Compound & Method & Remark & Jump rate per path parallel to the step at its foot, 25 °C [s⁻¹] & Jump rate per path parallel to the step at its foot, 100 °C [s⁻¹] & Jump rate per path parallel to the step at its foot, 250 °C [s⁻¹] & Jump rate per path parallel to the step at its foot, 400 °C [s⁻¹] \\
\hline
single Cu adatom at a B-type step on Cu(111) with 50% Si in the edge row, at every other site & transition-state theory on RPBE with r2SCAN+rVV10's prefactor & the same calculation in r2SCAN+rVV10 missed its lab check on barriers; the added element's arrangement is assumed & 41000 & 1.5e+06 & 9.1e+07 & 8.9e+08 \\